Simulation summary

| Compound | Symmetry | Case | Functional | Remark | Result |
|---|---|---|---|---|---|
| RuIr | Pmma | - | DFT-r2SCAN | - | DOS near EF (about ±0.2 eV) 0.895 states/eV per atom; avg. Fermi velocity vF 5.069 10⁵ m/s |
| hexagonal Sc-Ag-Ni-Ga compound ScAgNiGa | P-6m2 | - | DFT-r2SCAN | - | DOS near EF (about ±0.2 eV) 0.490 states/eV per atom; total-energy difference E − E_P63mc 6.56 meV per atom |
| TiTaIrNi5 | Pmm2 | - | DFT-PBEsol | doubtful | DOS near EF (about ±0.2 eV) 0.379 states/eV per atom |
| hexagonal Cu-Al-Sn compound Cu6AlSn | P-6m2 | - | HISS | - | DOS near EF (about ±0.2 eV) 0.218 states/eV per atom |
| orthorhombic ordered Hf0.25Ti0.75Ge | Pmmm | - | LAK | - | DOS near EF (about ±0.2 eV) 0.438 states/eV per atom |
| cubic Al-Mo compound AlMo3 | Fm-3m | - | DFT (LDA) | - | DOS near EF (about ±0.2 eV) 0.788 states/eV per atom; avg. Fermi velocity vF 4.585 10⁵ m/s |
| monoclinic Cr2TiTe2Se2 | Cm | ε = -1.5% along [100], all other strain components zero | DFT-PBEsol | - | DOS near EF (about ±0.2 eV) 0.615 states/eV per atom; spin polarization around the Fermi energy 35.20 %; maximum atom-resolved spin moment 3.134 μB; total energy per atom referenced to zero strain 1.645 meV per atom; σ (uniaxial, tension positive) -1.644 GPa |
| LaZnGa2Al4 | P4/mmm | - | PBEsol+D3 | doubtful | DOS near EF (about ±0.2 eV) 0.340 states/eV per atom |
| tetragonal Ru-Co compound Ru4Co5 | I4/mmm | - | DFT (LDA) | - | DOS near EF (about ±0.2 eV) 1.423 states/eV per atom; spin polarization around the Fermi energy -8.10 %; maximum atom-resolved spin moment 0.427 μB |
| La2Pd2Au3 | C2/m | -1.5% biaxial strain in the (010) plane | vdW-DF-cx | - | DOS near EF (about ±0.2 eV) 0.447 states/eV per atom |
| tetragonal Ba-La-Zn compound Ba3LaZn4 | P4/mmm | - | DFT-HSE06 | - | DOS near EF (about ±0.2 eV) 0.541 states/eV per atom |
| tetragonal Ti-Ni compound Ti5Ni3 | P4/mmm | under biaxial strain of +1.2% in the (001) plane | DFT-r2SCAN | - | DOS near EF (about ±0.2 eV) 0.988 states/eV per atom; total energy per atom referenced to zero strain 1.623 meV per atom; average in-plane stress (tensile positive) 1.457 GPa |
| monoclinic Pd-Cu-Au compound Pd6CuAu | P2/m | - | DFT (LDA) | - | DOS near EF (about ±0.2 eV) 1.524 states/eV per atom |
| rhombohedral Pd-Cu-Zn compound PdCu2Zn2 | R-3m | - | DFT-r2SCAN | - | DOS near EF (about ±0.2 eV) 0.232 states/eV per atom |
| hexagonal V-Ni compound VNi7 | P-6m2 | using the HfNi7 cell parameters | DFT-PBEsol | doubtful: the average over energy may be far from the value at the Fermi level itself, and can even change the other way | DOS near EF (about ±0.2 eV) 1.605 states/eV per atom |
| Ca3Au2AgAl3 | P-62m | - | DFT-PBEsol | doubtful | DOS near EF (about ±0.2 eV) 0.603 states/eV per atom |
| tetragonal Y-Cu-Zn-Al compound YCuZnAl2 | I4mm | - | DFT-HSE06 | - | DOS near EF (about ±0.2 eV) 0.289 states/eV per atom |
| L21 Co2FeGe | - | - | DFT-PBEsol | - | DOS near EF (about ±0.2 eV) 1.237 states/eV per atom; avg. Fermi velocity vF 2.033 10⁵ m/s; spin polarization around the Fermi energy -69.36 %; arithmetic mean of the Voigt and Reuss shear moduli 70.95 GPa; polycrystalline Young's modulus (Hill) 191.3 GPa; C11 250.5 GPa |
| tetragonal ordered Hf0.5Ti1.5P | I4mm | - | DFT-PBEsol | - | DOS near EF (about ±0.2 eV) 0.544 states/eV per atom; arithmetic mean of the Voigt and Reuss shear moduli 90.43 GPa; polycrystalline Young's modulus (Hill) 229.7 GPa; C11 242.3 GPa; C12 143.2 GPa; C13 98.58 GPa |
| Mo2S3 | P21/m | +1.5% uniaxial strain along [010] | DFT-PBEsol | - | DOS near EF (about ±0.2 eV) 0.431 states/eV per atom; total energy per atom referenced to zero strain 2.305 meV per atom; σ (uniaxial, tension positive) 3.182 GPa |
| SnReS2Se2 | P-3m1 | - | rev-vdW-DF2 | - | DOS near EF (about ±0.2 eV) 0.552 states/eV per atom; spin polarization around the Fermi energy 59.14 %; maximum atom-resolved spin moment 0.819 μB |
| Ti4CuAl | P4/mmm | - | revTPSS | - | DOS near EF (about ±0.2 eV) 0.882 states/eV per atom |
| Ag9Au | P4/m | - | LDA (VWN) | - | DOS near EF (about ±0.2 eV) 0.265 states/eV per atom |
| orthorhombic Co-Cu-Ni-Al compound Co2CuNi2Al5 | Amm2 | - | MS1 | - | DOS near EF (about ±0.2 eV) 0.392 states/eV per atom |
| tetragonal F | I4/mmm | - | vdW-DF3-opt1 | - | DOS near EF (about ±0.2 eV) 0.546 states/eV per atom; avg. Fermi velocity vF 6.813 10⁵ m/s |
| cubic tungsten silicide WSi | P2_13 | - | HSE12 | - | DOS near EF (about ±0.2 eV) 0.353 states/eV per atom |
| tetragonal Rh-Pd-In compound RhPdIn2 | P4/mmm | P4/mmm (form 2) before relaxation | DFT-HSE06 | - | DOS near EF (about ±0.2 eV) 0.346 states/eV per atom; avg. Fermi velocity vF 6.928 10⁵ m/s; arithmetic mean of the Voigt and Reuss shear moduli 42.67 GPa; polycrystalline Young's modulus (Hill) 116.8 GPa; C11 188.8 GPa; C12 122.0 GPa |
| tetragonal Nb-Ni compound Nb2Ni | P4/nmm | using the Nb2Pd cell parameters | DFT-HSE06 | - | DOS near EF (about ±0.2 eV) 0.752 states/eV per atom |
| WC-type ZrTe | - | - | WC | - | DOS near EF (about ±0.2 eV) 0.168 states/eV per atom; avg. Fermi velocity vF 2.631 10⁵ m/s |
| monoclinic strontium tungsten silver oxide Sr2WAgO6 | C2/m | - | optB88-vdW | - | DOS near EF (about ±0.2 eV) 0.304 states/eV per atom |
| tetragonal Ti-Co compound Ti2Co | I4/mmm | +2.4% uniaxial deformation along [110] | optB88-vdW+SOC | - | DOS near EF (about ±0.2 eV) 0.892 states/eV per atom; maximum atom-resolved spin moment 0.295 μB; largest magnitude of the atomic orbital moment μL 0.010 μB |
| hexagonal Ca-Fe compound CaFe5 | P6/mmm | - | SCAN | - | DOS near EF (about ±0.2 eV) 0.819 states/eV per atom; spin polarization around the Fermi energy -70.12 %; maximum atom-resolved spin moment 2.823 μB |